First-principles data

The (100) facet of Au4GaSnSb2 (space group I4/mmm, no. 139) (11.2 Å thick layer) was studied in PET-MAD-S 1.6 (machine-learned potential), where its surface energy γ equals 0.34 J/m^2.

Within HSE06, the (100) facet of MgLaCuGa2 (space group I-4m2, no. 119) (6.4 Å thick layer) (remark: doubtful: it includes the strain energy of another functional's geometry) is found to have a surface energy γ of 1.23 J/m^2.

The (010) facet of CuBSSe (space group Cc, no. 9) (7.2 Å thick layer) was studied in PBEsol, where its conduction band minimum below the vacuum level equals 4.04 eV.

Ag substituting for Mn in MnBiVO5 (space group P1) (1 in 4) was studied in r2SCAN, where its cell spin magnetic moment equals 4 Bohr magnetons and its maximum local spin moment equals 4.244 Bohr magnetons.